Computed values

Compound & Functional & Energy difference for the hop (final minus initial) [eV] \\
\hline
P migration along the Si⁰-Si¹⁺-O path at a rough Si(001)/SiO2 interface (entry 29, Si-Si bond length 2.36 Å, Si-O-Si bond angle 144°) & HSE06 (CP2K, on relaxed structures) & 0.740 \\
Ga hopping along Si⁴⁺-O-Si⁴⁺ in amorphous SiO2, model A (across 1: Si-O-Si 119°) & HSE06 & -0.270 \\
As atom diffusing along Si⁰–Si²⁺–O at the interface of SiO2 with (001)-oriented Si (model A, entry no. 8, Si–Si length 2.39 Å, Si–O–Si angle 136°) & HSE06 & 1.60 \\
silicon moving by the Si(0)-Si(3+)-O route at the boundary of SiO2 with (110)-oriented silicon (entry 5 of model A, Si-Si length 2.39 Å, Si-O-Si angle 129 deg) & r2SCAN (CP2K, relaxed) & -0.03 \\